trigonal CsAgSiF₆ in P312, No. 149 / HSE06 hybrid DFT / calculated smallest direct band-gap energy Eg,dir 5.45 eV / calculated band gap including spin-orbit coupling 5.31 eV / calculated direct band gap with SOC 5.31 eV
monoclinic ZnPtCl₆ in C2, No. 5 / HSE06 hybrid DFT / calculated smallest direct band-gap energy Eg,dir 3.35 eV / calculated band gap including spin-orbit coupling 3.20 eV / calculated direct band gap with SOC 3.37 eV
hexagonal Ca₃RhN₃ in P6₃/m, No. 176 / HSE06 hybrid DFT / calculated smallest direct band-gap energy Eg,dir 0.59 eV / calculated band gap including spin-orbit coupling 0.58 eV / calculated direct band gap with SOC 0.61 eV
tetragonal LiCuIn₂S₄ in I4̄, No. 82 / HSE06 hybrid DFT / calculated smallest direct band-gap energy Eg,dir 2.00 eV / calculated band gap including spin-orbit coupling 1.97 eV